Al4Cu2PtCo (P4mm) / r2SCAN (remark: doubtful: it relaxed to a cell whose proportions differ from the given one's by over 8%) / second-order elastic constant C13: 133.4 GPa / second-order elastic constant C33: 224.8 GPa / second-order elastic constant C44: 110.4 GPa / maximum spin magnetic moment on a single atom: 1.018 μ_B / orbital moment m_orb of the most strongly magnetic element: 0.027 μ_B / polycrystalline Poisson's ratio ν (Hill average): 0.331
CdLaPS (R-3m), with the lattice vectors of LaZnPS / PBEsol / second-order elastic constant C13: 63.61 GPa / second-order elastic constant C33: 121.7 GPa / second-order elastic constant C44: 36.98 GPa / polycrystalline Poisson's ratio ν (Hill average): 0.336 / polycrystalline longitudinal sound velocity: 4.770 km/s / transverse elastic wave velocity in the polycrystal: 2.369 km/s
SnPd2Cu (P4/mmm) / r2SCAN / second-order elastic constant C13: 138.6 GPa / second-order elastic constant C33: 203.7 GPa / second-order elastic constant C44: 62.24 GPa / polycrystalline Poisson's ratio ν (Hill average): 0.357 / polycrystalline longitudinal sound velocity: 4.559 km/s / transverse elastic wave velocity in the polycrystal: 2.148 km/s
RaMgSbH (P3m1), on the lattice of RaMgAsH / PBEsol / second-order elastic constant C13: 41.96 GPa / second-order elastic constant C33: 56.19 GPa / second-order elastic constant C44: 39.92 GPa / polycrystalline Poisson's ratio ν (Hill average): 0.280 / polycrystalline longitudinal sound velocity: 3.855 km/s / transverse elastic wave velocity in the polycrystal: 2.130 km/s
SnPdGd (P-62m) / HSE06 / second-order elastic constant C13: 77.34 GPa / second-order elastic constant C33: 136.9 GPa / second-order elastic constant C44: 58.89 GPa / maximum spin magnetic moment on a single atom: 7.132 μ_B / polycrystalline Poisson's ratio ν (Hill average): 0.286 / polycrystalline longitudinal sound velocity: 4.137 km/s
Ir2RuTi (P4/mmm) / PBEsol / second-order elastic constant C13: 237.7 GPa / second-order elastic constant C33: 455.9 GPa / second-order elastic constant C44: 219.9 GPa / polycrystalline Poisson's ratio ν (Hill average): 0.276 / polycrystalline longitudinal sound velocity: 5.780 km/s / transverse elastic wave velocity in the polycrystal: 3.215 km/s
Al6NAs5 (R3) / r2SCAN / second-order elastic constant C13: 39.04 GPa / second-order elastic constant C33: 185.4 GPa / second-order elastic constant C44: 40.73 GPa / polycrystalline Poisson's ratio ν (Hill average): 0.259 / Vickers hardness H_V from an empirical formula: 7.556 GPa / polycrystalline longitudinal sound velocity: 6.365 km/s
Ga2MgSiN4 (I-42m) / r2SCAN / second-order elastic constant C13: 158.5 GPa / second-order elastic constant C33: 249.6 GPa / second-order elastic constant C44: 170.4 GPa / polycrystalline Poisson's ratio ν (Hill average): 0.259 / polycrystalline longitudinal sound velocity: 8.564 km/s / transverse elastic wave velocity in the polycrystal: 4.882 km/s
VSi2 (I4/mmm) / PBEsol / second-order elastic constant C13: 93.30 GPa / second-order elastic constant C33: 422.8 GPa / second-order elastic constant C44: 210.6 GPa / polycrystalline Poisson's ratio ν (Hill average): 0.203; vs measured: VSi2 (P6222): Poisson's ratio 0.167
Ag3ZnCu2Gd6 (I4mm) / PBEsol / second-order elastic constant C13: 58.21 GPa / second-order elastic constant C33: 89.88 GPa / second-order elastic constant C44: 36.69 GPa / maximum spin magnetic moment on a single atom: 7.094 μ_B / polycrystalline Poisson's ratio ν (Hill average): 0.329 / polycrystalline longitudinal sound velocity: 3.375 km/s
Sr4BaS5 (I4/mmm) / WC / second-order elastic constant C13: 18.08 GPa / second-order elastic constant C33: 125.5 GPa / second-order elastic constant C44: 23.75 GPa / polycrystalline Poisson's ratio ν (Hill average): 0.246 / polycrystalline longitudinal sound velocity: 5.034 km/s / transverse elastic wave velocity in the polycrystal: 2.922 km/s
RuNaS2 (P-3m1) / LDA / second-order elastic constant C13: 44.16 GPa / second-order elastic constant C33: 106.6 GPa / second-order elastic constant C44: 32.74 GPa / polycrystalline Poisson's ratio ν (Hill average): 0.321 / polycrystalline longitudinal sound velocity: 5.132 km/s / transverse elastic wave velocity in the polycrystal: 2.634 km/s
PbMoHf2 (P4/mmm) / PBEsol / second-order elastic constant C13: 111.8 GPa / second-order elastic constant C33: 121.6 GPa / second-order elastic constant C44: 65.80 GPa / polycrystalline Poisson's ratio ν (Hill average): 0.346 / polycrystalline longitudinal sound velocity: 3.676 km/s / transverse elastic wave velocity in the polycrystal: 1.782 km/s
Co6MoNb (P4/mmm) / r2SCAN / second-order elastic constant C13: 189.8 GPa / second-order elastic constant C33: 297.4 GPa / second-order elastic constant C44: 148.3 GPa / maximum spin magnetic moment on a single atom: 1.636 μ_B / polycrystalline Poisson's ratio ν (Hill average): 0.304 / polycrystalline longitudinal sound velocity: 6.069 km/s
Pd4Co4Mn (I4/mmm) / PBEsol / second-order elastic constant C13: 165.9 GPa / second-order elastic constant C33: 230.7 GPa / second-order elastic constant C44: 110.2 GPa / maximum spin magnetic moment on a single atom: 3.550 μ_B / polycrystalline Poisson's ratio ν (Hill average): 0.331 / polycrystalline longitudinal sound velocity: 5.272 km/s
Mg4Rb2Cs2Sb3As (I4mm), with the lattice vectors of Cs2K2Mg4Sb3As / PBEsol / second-order elastic constant C13: 14.19 GPa / second-order elastic constant C33: 30.71 GPa / second-order elastic constant C44: 8.51 GPa / polycrystalline Poisson's ratio ν (Hill average): 0.255 / polycrystalline longitudinal sound velocity: 3.147 km/s / transverse elastic wave velocity in the polycrystal: 1.803 km/s